Computed values

Compound, Symmetry, System, observed, Functional, Result
cubic BAs, -, at 3 GPa, "BAs (F-43m) at ambient pressure: smallest direct gap 4.12 eV (298 K, ellipsometry)", LDA, calculated Eg (direct) 3.369 eV
Ga2Al4PNAs4, Cm, +4.5% shear strain between [001] and [010], -, LDA, energy relative to the unstrained structure 6.618 meV/atom; shearing stress 2.421 GPa
NiAs-type TiAs, -, at 4 GPa, -, LDA, V/N 16 Å³/atom
Li3Ga, Fm-3m, on the lattice of Li3Au, -, r2SCAN, density of states within about 0.2 eV of the Fermi energy 0.361 states/eV per atom; Fermi velocity averaged over the Fermi surface 8.811 10⁵ m/s; unscreened plasma energy averaged over polarisation directions 7.062 eV; ρ0λ averaged over transport directions 9.049 10⁻¹⁶ Ω m²